Pb2ZnO2Br2 in C2/m; vdW-DF3-opt2; volume: 21.5 Å3/atom
Nb3Zn in Pm-3m; PBEsol+DMFT; maximum PM-phase persistent d-shell moment: 0.179 Bohr magnetons; largest instantaneous d-shell moment m_inst: 1.755 Bohr magnetons; ratio of the quasiparticle effective mass to the band mass: 1.150
ordered Zr0.5Ti2.5Sn in I4/mmm; DFT (r2SCAN); volume: 18.7 Å3/atom
Cr2Mn in Cmcm, +0.8% biaxial strain in the (010) plane; DFT (r2SCAN); softest optical mode frequency at q = 0 (negative if unstable): 131.3 cm-1
IrCu8 in I4/mmm, -1.5% uniaxial strain along [110]; DFT (r2SCAN); a-axis length: 7.601 angstrom; c-axis length: 3.676 angstrom; calculated density: 10.96 g/cm^3; mean nearest-neighbor separation: 2.505 angstrom; shortest Ir–neighbor distance in the first coordination shell: 2.558 angstrom; distance from iridium to the furthest atom in its first coordination sphere: 2.598 angstrom
MgSnCl6 in R-3; DFT (r2SCAN); elastic tensor component C13: 20.97 GPa; elastic tensor component C33: 67.99 GPa; elastic tensor component C44: 25.49 GPa; isotropic Poisson ratio (VRH): 0.212; polycrystalline longitudinal sound velocity: 4.274 km s⁻¹; transverse acoustic velocity vT in polycrystalline form: 2.583 km s⁻¹
Ga3AlSb2P2 in Cmm2; DFT-PBEsol; volume: 24.2 Å3/atom
Sn6S5Se in P-3m1; MACE-MPA-0 (machine-learned potential); elastic tensor component C44: 33.24 GPa; isotropic Poisson ratio (VRH): 0.336; polycrystalline longitudinal sound velocity: 4.010 km s⁻¹; transverse acoustic velocity vT in polycrystalline form: 1.994 km s⁻¹; θD from elastic constants: 226.1 K